Computed values

- Ti2AlN in P63/mmc, interstitial C: OFR2 E_bind (single C interstitial) -1.06 eV, ΔV on adding one C atom 5.6 Å³, change in total cell magnetisation on addition of one carbon atom 0.00 μB
- 2H-NbS₂ in P6₃/mmc, hexagonal: r2SCAN+rVV10 calculated smallest valence-to-conduction band separation at the same k-point 0.25 eV
- K₂P₃ in Fddd, orthorhombic: derived from HSE06, and from the study of doping limits (r2SCAN, against HSE06's band edges) separation of the n-type and p-type Fermi-level pinning energies 2.27 eV
- Hf₂MoSi₂ in P4/mbm, tetragonal: r2SCAN smallest unscreened plasma frequency for any polarisation direction 2.41 eV, ω_p (maximum over directions) 2.51 eV, a-axis plasma energy ħω_p 2.51 eV, ħω_p,b 2.51 eV, plasma frequency for light polarized along c 2.41 eV, r.m.s. velocity on the Fermi surface 3.81 10⁵ m/s
- Ba8Sb4H2O in I4/mmm: r2SCAN+rVV10 magnetic moment per atom 0.00 μB/atom
- Mg₂HgCdS₄ in I4̄2m, tetragonal, start: r²SCAN: GW (G0W0@r2SCAN) calculated E_gap 3.07 eV
- wurtzite GaAs: r2SCAN+rVV10 electron DOS mass 0.09 m_e, hole DOS mass 0.86 m_e, smallest vertical gap to the next band up among states near the conduction band edge 0.01 eV, effective electron mass m_n* in the direction of lowest mass 0.08 m_e, m*_e along the heaviest axis 0.13 m_e, abs(E_c↑ − E_c↓) 0.00 eV; vs observed: GaAs (F-43m): electron mass 0.07 m_e (300 K)
- Zr₆Cu₇Zn₁₆(100) surface in Fm3̄m, cubic: r2SCAN surface energy per unit area 1.68 J/m²